According to B3LYP-D4/C-PCM with 12 explicit outer waters, the triply charged cation [Ce(C2H7O7P2)(H2O)7]³⁺ in water (tricapped trigonal prismatic, singlet, ligand bound by 2 phosphoryl O, protonated at alcohol O and phosphoryl O ×3; ligand, in any protonation state: 1-hydroxyethane-1,1-diphosphonate) has an average bond distance between Ce and the phosphoryl O of the ligand of 2.266 Å, a mean Ce–O(water) bond distance of 2.509 Å, a count of donated hydrogen bonds to outer-sphere water of 13 and a nHB accepted from outer-shell waters of 2.